| Formula | Space group | Method | Remark | Mixing enthalpy with respect to I4/mmm RuPt₂ and I4/mmm FePt₂ [meV/atom] |
|---|---|---|---|---|
| FeRuPt₄ | Cmmm, no. 65 | AM05 | doubtful: it includes the strain energy of another functional's geometry | 9.798 |